Computed values

Compound	Space group	Case	Method	Remark	Result
monoclinic hafnium(IV) oxide	P2$_{1}$/c	oxygen vacancy paired with a barium substitutional on hafnium (V$_{O}$–Ba$_{Hf}$), charge +1, spin 1/2, on the O site with 3 Hf at a mean 2.08 Å, about C1 symmetry, nucleus: Hf with 7 O at 2.01 to 2.27 Å, 4.07 Å from the atom with the most spin	PBEsol on HSE06 geometries	this charge is never the stable one	N↑ − N↓ in the atom's Voronoi cell 0.001 electrons
4H-carborundum	-	titanium substitutional on silicon paired with a chlorine substitutional on carbon (Ti$_{Si}$–Cl$_{C}$), 4H polytype, charge +1, spin 1, on the quasi-cubic site of C and the quasi-cubic site of Si, about Cs symmetry, nucleus: Ti with 4 C at 1.96 to 2.38 Å, 1 Cl at 2.41 Å and 1 Si at 2.63 Å, part of the defect and with the most spin	r2SCAN on HSE06 geometries	the ground state is unsure	N↑ − N↓ in the atom's Voronoi cell 0.698 electrons
diamond cubic Si	Fd-3m	interstitial Rh, charge +1, spin 1, about Td symmetry, nucleus: Si with 4 Si at 2.33 to 2.35 Å, 4.82 Å from the atom with the most spin, mean of 4 alike	PBEsol on HSE06 geometries	not a gapped ground state in this method	N↑ − N↓ in the atom's Voronoi cell 0.007 electrons
HfZrO4	Pc	Sr on Hf's site next to Sr on Hf's site, polar orthorhombic phase, Hf and Zr in alternate (001) planes, charge -1, spin 1/2, about C1 symmetry, nucleus: Hf with 7 O at 2.03 to 2.22 Å, 2.11 Å from the atom with the most spin	HSE06	this charge is never the stable one	N↑ − N↓ in the atom's Voronoi cell -0.013 electrons; local s-channel spin population (PAW-sphere projection) -0.001 electrons; l = 1 component of the spin population in the atom's PAW sphere -0.001 electrons; integrated d spin density inside the atomic PAW sphere -0.013 electrons